compound & symmetry & system & theory & remark & result \\
\hline
InSn2 & Pnnm & - & HSE06 & doubtful: it includes the strain energy of another functional's geometry & formation energy from the elements 0.22 eV atom⁻¹ \\
PtPdAg4 & Pmmm & - & PBEsol & without LO-TO splitting & maximum zone-center phonon frequency (no LO-TO splitting) 193 1/cm \\
ordered Mg0.4Zn0.6S0.2Te0.8 & #160 & +1.5% (11-20) biaxial strain, out-of-plane dimension fixed & PBEsol & - & lowest Γ-point phonon frequency excluding acoustic modes (imaginary reported as negative) 29.23 1/cm \\
MnFe2ZnN (manganese iron zinc nitride) & #123 & -1% isotropic strain within the (110) plane & HSE06 & - & total magnetic moment per atom 1.72 μ_B/atom \\
Br5 Cs2 K1 O1 Zr1 & #107 & - & HSE06 & without LO-TO splitting & maximum zone-center phonon frequency (no LO-TO splitting) 859 1/cm \\
Be1 Mg1 P4 Si2 & #82 & - & r2SCAN & - & formation energy from the elements -0.44 eV atom⁻¹ \\
B4 N3 P1 & #8 & - & vdW-DF2 & - & average volume per atom 7.6 Å³/atom \\
Ba3Zn2P4 & C2/m & - & HSE06 & - & θ_D from elastic constants 287.7 K \\
La2In2Se5S & Cm & - & r2SCAN0 & - & calculated bandgap 1.67 eV \\
Hf2Ti2C & P-3m1 & - & PBEsol & - & density of states N(E) averaged over approximately E_F ± 0.2 eV 0.714 states/eV per atom; polycrystalline shear modulus in the Voigt-Reuss-Hill approximation 72.47 GPa; Hill Young's modulus E_H 182.8 GPa; elastic stiffness constant C11 268.0 GPa; elastic stiffness constant C12 85.31 GPa; elastic stiffness constant C13 61.00 GPa \\
SrZn2AlGe & I4mm & - & LDA & - & average volume per atom 19.0 Å³/atom \\
Au4CuIn intermetallic & #156 & - & HSEsol & - & density of states N(E) averaged over approximately E_F ± 0.2 eV 0.225 states/eV per atom \\
Ag2 Pb1 S2 Se2 Ti1 & #5 & - & PBEsol & - & average volume per atom 23.3 Å³/atom \\
In3Al2As4Sb & Imm2 & - & HISS+SOC & - & calculated bandgap 1.21 eV \\
L12 ScIr3 & #221 & - & r2SCAN & - & density of states N(E) averaged over approximately E_F ± 0.2 eV 0.978 states/eV per atom; average Fermi velocity 4.101 10⁵ m/s \\
Ag1 Al1 Ga1 Li1 S4 & #82 & - & r2SCAN & - & average volume per atom 20.5 Å³/atom \\
K4ZnSb2 & R-3m & +2% biaxial strain in the (10-10) plane & r2SCAN & - & a 5.986 Å; c 29.40 Å; ρ 2.504 g/cm^3; mean nearest-neighbour (NN) spacing 3.138 Å; distance from zinc to the closest atom in its first coordination shell 2.486 Å; largest Zn–ligand distance in the first coordination shell 2.486 Å \\
Cd3 S2 Te4 Zn3 & #156 & +1.12% [1-100]/[0001] shear strain & LDA & - & calculated bandgap 0.00 eV \\
RhAsSe & Pca21 & - & HSE06 & - & calculated smallest direct gap 2.008 eV \\
Ge2STe & Cm & +1.5% biaxial strain in the (100) plane & HSE06 & - & average volume per atom 24.6 Å³/atom \\
CoNiCuAl3 & P3m1 & +1.6% biaxial strain in the (11-20) plane & r2SCAN+rVV10 & - & average volume per atom 12.1 Å³/atom \\
Cl4 Na1 O1 Sb1 & #12 & - & SevenNet-0+D3(BJ) (machine-learned potential) & without LO-TO splitting & maximum zone-center phonon frequency (no LO-TO splitting) 761 1/cm \\
GeIBr & Pmn21 & - & HLE17 & - & calculated smallest direct gap 2.527 eV \\
NbMoSi4 (niobium molybdenum silicide) & #12 & at p = 1.5 GPa & HSE06 & without LO-TO splitting & maximum zone-center phonon frequency (no LO-TO splitting) 414 1/cm \\
SrMn2Bi2 & I4/mmm & at 0.5 GPa & optB86b-vdW & - & total magnetic moment per atom 0.00 μ_B/atom \\
27R-SiC & R3m & - & HSE06 & - & lowest Γ-point phonon frequency excluding acoustic modes (imaginary reported as negative) 103.0 1/cm \\
ordered Mg0.4Zn0.6S & #160 & - & HSE06 & - & average volume per atom 21.0 Å³/atom \\
Hf2ZrRh & P4/mmm & - & rSCAN & - & calculated bandgap 0.00 eV \\
NiPd3In2 & P-3m1 & - & AM05 & - & calculated bandgap 0.00 eV \\
K2PtF4 (potassium platinum fluoride) & #123 & - & HSE06@PBE & - & calculated smallest direct gap 3.344 eV \\
O12 Si1 Sn5 & #8 & - & r2SCAN & - & average ε_∞ 3.280; orientationally averaged refractive index in the long-wavelength limit 1.811 \\
V2InN & P63/mmc & - & rev-vdW-DF2 & - & formation energy from the elements -0.70 eV atom⁻¹ \\